Computed values

r2SCAN meta-GGA predicts that Ga4Al2P3As3 in #156 (-0.5% uniaxial strain along [11-20]) has a ⟨ε⊥⟩ of 0.111 %.
PBE+D3(BJ) predicts that ZrSe2 in P-3m1 (-2% uniaxial strain along [1-100]) has a ⟨ε⊥⟩ of 0.311 %.
DFT (PBEsol) predicts that CuAu-ordered Ga0.5Al0.5N (-3% uniaxial strain along [001]) has a ⟨ε⊥⟩ of 1.098 %.
DFT-LDA gives Fe3Co2Ni in #123 (+3% uniaxial strain along [001]) a ⟨ε⊥⟩ of -1.417 %.
DFT (PBEsol) predicts that NbMo3C2N2 in #156 (-1.6% uniaxial strain along [11-20]) has a ⟨ε⊥⟩ of 0.367 %.
DFT (PBE) gives LaPdRuSn2 in #119 (+1.6% uniaxial strain along [001]) a ⟨ε⊥⟩ of -0.650 %.
PBE+D3(BJ) gives palladium thiophosphate in #164 (-3% uniaxial strain along [1-100]) a ⟨ε⊥⟩ of 0.962 %.
DFT (PBEsol) predicts that titanium monosulfide in #194 (+1.6% uniaxial strain along [0001]) has a ⟨ε⊥⟩ of -0.518 %.
DFT (PBEsol) gives wurtzite beryllium oxide in #186 (+1.6% uniaxial strain along [0001]) a ⟨ε⊥⟩ of -0.236 %.
DFT (PBEsol) gives Ba3Ag2 in R-3 (+1% uniaxial strain along [11-20]) a ⟨ε⊥⟩ of -0.250 %.
DFT (PBE) predicts that Pd5CdAs in #123 (-2.25% uniaxial strain along [001]) has a ⟨ε⊥⟩ of 0.828 %.
DFT (PBE) gives ordered Mg0.5Zn0.5Se in #156 (+0.5% uniaxial strain along [1-100]) a ⟨ε⊥⟩ of -0.155 %.
DFT (PBE) predicts that 15R-zinc sulfide (-1% uniaxial strain along [1-100]) has a ⟨ε⊥⟩ of 0.284 %.
DFT (PBEsol) predicts that tetragonal BaO2 in I4/mmm (-1.5% uniaxial strain along [110]) has a ⟨ε⊥⟩ of 0.347 %.
PBE+D3(BJ) predicts that tetradymite-type Sb2SeTe2 (+1.5% uniaxial strain along [11-20]) has a ⟨ε⊥⟩ of -0.498 %.
DFT (PBEsol) predicts that cinnabar-type mercury telluride (-2.25% uniaxial strain along [1-100]) has a ⟨ε⊥⟩ of 0.736 %.